non-crystalline In–Ga–Zn oxide with [In]:[Ga]:[Zn] = 2:1:2, O atom (bonded to 2 In and 2 Zn; to 2 In, 1 Ga and 1 Zn without the defect; 3.04 Å from the defect) at an O vacancy holding one H (charge +1; as H on metal; the missing O was bonded to 2 Ga and 1 Zn; nearest metals Ga at 1.7 Å, Zn at 2.1 Å, Ga at 2.8 Å, Zn at 2.9 Å and In at 3.4 Å) by HSE06 on r²SCAN geometries (remark: such values missed their lab check; a learned potential made the glass; includes a lasting rearrangement of the glass) -> ¹⁷O quadrupolar coupling constant C_Q 2.78 MHz
non-crystalline In–Ga–Zn oxide with [In]:[Ga]:[Zn] = 5:1:6, O atom (neighbours Ga at 1.87 Å (which has 4 O), Zn at 2.01 Å (4 O), Zn at 2.01 Å (3 O), Zn at 2.02 Å (4 O); 2.73 Å from the defect) at interstitial H (charge -1; as H on metal; nearest metals Zn at 1.6 Å, In at 2.6 Å, Zn at 2.7 Å, Ga at 3.1 Å and Zn at 3.1 Å) by HSE06 on r²SCAN geometries (remark: such values missed their lab check; a learned potential made the glass; usually not the lowest form at this charge; includes a lasting rearrangement of the glass) -> ¹⁷O quadrupolar coupling constant C_Q -3.32 MHz, quadrupolar asymmetry parameter η$_Q$ 0.50
amorphous indium-zinc oxide (5:1 In:Zn), O atom (bonded to 3 In; to 4 In without the defect; 1.81 Å from the defect) at an O vacancy (charge +2; the missing O was bonded to 3 In; nearest metals In at 1.9 Å, In at 2.0 Å, In at 2.2 Å, In at 3.7 Å and In at 3.9 Å) by DFT-r2SCAN (remark: such values missed their lab check; a learned potential made the glass) -> ¹⁷O quadrupolar coupling constant C_Q 5.39 MHz, quadrupolar asymmetry parameter η$_Q$ 0.49
amorphous indium-gallium oxide (3:1 In:Ga), O atom (bonded to 3 In and 1 Ga; 1.95 Å from the defect) at an O vacancy (charge +2; the missing O was bonded to 3 In and 1 Ga; nearest metals In at 1.9 Å, In at 2.2 Å, Ga at 2.4 Å, In at 2.6 Å and In at 3.3 Å) by HSE06 on r²SCAN geometries (remark: such values missed their lab check; a learned potential made the glass) -> ¹⁷O quadrupolar coupling constant C_Q 3.00 MHz
amorphous In-Ga oxide (In:Ga = 1:2), O atom (bonded to 2 In and 2 Ga; 2.40 Å from the defect) at an O vacancy with one H 2.7 Å away (charge -1; as H on metal; the missing O was bonded to 1 In and 2 Ga; the metals nearest to the vacant site are Ga at 0.8 Å, In at 2.3 Å, Ga at 2.8 Å, Ga at 3.2 Å and Ga at 3.5 Å) by DFT-r2SCAN (remark: such values missed their lab check; a learned potential made the glass; metals trap two of the electrons, and in HSE06 such forms are almost never as stable as charge +1) -> ¹⁷O quadrupolar coupling constant C_Q 2.44 MHz, quadrupolar asymmetry parameter η$_Q$ 0.52
amorphous gallium-zinc oxide (2:1 Ga:Zn), O atom (bonded to 3 Ga and 1 Zn; 2.66 Å from the defect) at an O vacancy holding one H (charge +1; as H on metal; the missing O was bonded to 3 Ga; nearest metals Ga at 1.6 Å, Ga at 2.7 Å, Ga at 3.2 Å, Ga at 3.4 Å and Zn at 3.4 Å) by DFT-r2SCAN (remark: such values missed their lab check; a learned potential made the glass) -> ¹⁷O quadrupolar coupling constant C_Q 3.07 MHz, quadrupolar asymmetry parameter η$_Q$ 0.44
non-crystalline In–Ga–Zn oxide with [In]:[Ga]:[Zn] = 2:1:3, O atom (bonded to 2 In and 1 Zn; 3.86 Å from the defect) at interstitial H (charge +1; as a hydroxyl; nearest metals Zn at 2.2 Å, Zn at 2.4 Å, Zn at 2.4 Å, Zn at 2.5 Å and Zn at 3.2 Å) by HSE06 on r²SCAN geometries (remark: such values missed their lab check; a learned potential made the glass; includes a lasting rearrangement of the glass) -> ¹⁷O quadrupolar coupling constant C_Q -2.16 MHz
amorphous gallium-zinc oxide (5:1 Ga:Zn), O atom (bonded to 2 Ga and 1 Zn at 1.82 to 2.06 Å), defect-free, melt-quenched sample 3 by DFT-r2SCAN (remark: such values missed their lab check; a learned potential made the glass) -> ¹⁷O quadrupolar coupling constant C_Q 5.51 MHz, quadrupolar asymmetry parameter η$_Q$ 0.41